Computed values

1. CsCN [Pmmn]: r²SCAN highest Γ-point phonon frequency of the simulation cell 2133 cm-1
2. hafnium molybdate (HfMo2O8) [P-3m1, trigonal]: rVV10 (remark: doubtful: it relaxed to a cell whose proportions differ from the given one's by over 8%) highest Γ-point phonon frequency of the simulation cell 979.0 cm-1
3. TiSnO4 [I41md, tetragonal]: HSE highest Γ-point phonon frequency of the simulation cell 796.1 cm-1, mixing enthalpy with respect to P42/mnm SnO2 and P42/mnm TiO2 42.38 meV/atom
4. Zn8SO7 [P3m1]: r²SCAN highest Γ-point phonon frequency of the simulation cell 537.6 cm-1, mixing enthalpy with respect to P63mc ZnO and P63mc ZnS 47.75 meV/atom
5. Ba2SeS [P4/mmm, tetragonal]: HSE highest Γ-point phonon frequency of the simulation cell 177.0 cm-1
6. Sr3MgCo2O6 [C2, monoclinic]: r²SCAN (remark: not the ground state) highest Γ-point phonon frequency of the simulation cell 654.7 cm-1, largest on-site spin moment 2.429 μ_B, mixing enthalpy with respect to P3121 SrMgO2 and P3121 SrCoO2 -4.131 meV/atom
7. cubic boron arsenide: r²SCAN highest Γ-point phonon frequency of the simulation cell 739.1 cm-1
8. FeMn4 [I4/m, tetragonal], at 12 GPa: PET-OMat-S (machine-learned potential) highest Γ-point phonon frequency of the simulation cell 295.1 cm-1
9. YLuH4S4Cl2 [Pm]: r²SCAN highest Γ-point phonon frequency of the simulation cell 2673 cm-1, mixing enthalpy with respect to P21/m LuH2S2Cl and P21/m YH2S2Cl 1.167 meV/atom
10. Zn3Al [Pm-3m, cubic]: SevenNet-l3i5 (machine-learned potential) highest Γ-point phonon frequency of the simulation cell 214.4 cm-1
11. BaSrBi2O2Se3 [Cm, monoclinic]: HSE highest Γ-point phonon frequency of the simulation cell 559.5 cm-1, mixing enthalpy with respect to C2/m Sr2Bi2O2Se3 and C2/m Ba2Bi2O2Se3 4.046 meV/atom
12. SrZrN2 [R-3m, rhombohedral]: HSE highest Γ-point phonon frequency of the simulation cell 608.2 cm-1
13. BaCa2ZnO4 [Cmmm, orthorhombic]: MACE-MPA-0 (machine-learned potential) highest Γ-point phonon frequency of the simulation cell 456.7 cm-1
14. CoRhO4 [P2/m, monoclinic]: rVV10 (remark: doubtful) highest Γ-point phonon frequency of the simulation cell 550.3 cm-1
15. Ga2TeS2 [I41md]: GGA-PBEsol highest Γ-point phonon frequency of the simulation cell 376.5 cm-1
16. orthorhombic LaGaO3 [Pnma]: r²SCAN highest Γ-point phonon frequency of the simulation cell 707.7 cm-1